First-principles data

Compound & Case & Method & Remark & Energy of the transition state less that on the clean surface, both relative to the gas [eV] \\
\hline
the reaction H2* → 2 H* on Si-terminated IrSi(011) (axes b < a < c) precovered with 8.9 Cl per nm² & 1.57 nm² cell & r2SCAN+rVV10//rev-vdW-DF2 & the same calculation in rev-vdW-DF2 missed its lab check on clean surfaces' barriers; it binds differently on the clean surface; the clean surface's value is doubtful; the top lies below the separated reactants or products & -0.60 \\
the reaction Ni(CH2CHCH2)(Cp)* → Ni(Cp)* + CH2CHCH2* on Ni/Si-terminated NiSi(111) precovered with 3.5 CH3 per nm² & 1.16 nm² cell & optB88-vdW//rev-vdW-DF2 & the same calculation in rev-vdW-DF2 missed its lab check on clean surfaces' barriers; the layer rearranges into a higher form than its reference, and a lower one may exist; DFT didn't follow the whole path; it binds differently on the clean surface & 0.67 \\
the reaction SiHCl3* → SiHCl2* + Cl* on Si-terminated TaSi2(10-12) precovered with 7.9 Cl per nm² & 1.53 nm² cell & rev-vdW-DF2 & this method missed its lab check on clean surfaces' barriers; the layer has a lower arrangement that the search missed; the surface itself rearranges; counts from the reactant's rearranged layer; the top may be too high, as its layer is in a higher form than the reactant's; may include a further rebuilding of the surface; it binds differently on the clean surface & 1.47 \\
dissociation of adsorbed CH₃CH₂I into adsorbed CH₃CHI and H on N(CH₃)₂-precovered Mo(110) (4.5 N(CH₃)₂ per nm²) & 1.12 nm² cell & RPBE//rev-vdW-DF2 & the layer rearranges into a higher form than its reference, and a lower one may exist; the clean surface's value is doubtful; a reactant or product has no intact minimum; further bonds break past the saddle & 3.10 \\